Calculated properties

Formula & System & Method & Remark & Result \\
\hline
O_i point defect near the interface of a-Al$_2$O$_3$ on a-InGaZnO$_4$ & d = 2.3 Å from interface 1 (a-Al$_2$O$_3$ side), Al_1In_1O_1 neighbour shell at q = +1, Al_2In_1 at q = -2 & HISS & one site in one model; includes a wider rearrangement of the stack; the defect moves or rebonds away from this site; not converged with the cell's size; its depth differs with its charge; the same calculation in HSE06 missed its lab check & thermodynamic transition level ε(0/-2) relative to the valence band maximum of amorphous InGaZnO$_4$ 2.03 eV \\
N on O's site near the interface of amorphous SiO2 on amorphous InGaZnO4 (model 2) & 1.5 Å into the amorphous InGaZnO4 from interface 1 & HISS & one site in one model; a metastable level in HSE06; the glass itself may hold the carrier; the defect moves or rebonds away from this site; an unsure charge correction; the same calculation in HSE06 missed its lab check & thermodynamic transition level ε(+4/+3) relative to the valence band maximum of amorphous InGaZnO$_4$ 3.14 eV \\